Crystal & Method & Remark & Result \\
\hline
amorphous Ta63Ti37 oxide & DFT-r2SCAN & a learned potential made the glass & static relative permittivity ε$_r$ 21.8 \\
amorphous Ni56P24Co20 & DFT-r2SCAN & a learned potential made the glass & mass density 7.969 g cm⁻³; mean coordination number 11.7; average bond length 2.458 Å; ΔE$_f$ -0.268 eV per atom \\